Computed values

At the HSE06+D3 level, YTi$_6$S$_{13}$Cl (R3, no. 146) shows a calculated density of 3.13 g/cm³ and a ΔE vs. competing phases of 122 meV atom⁻¹.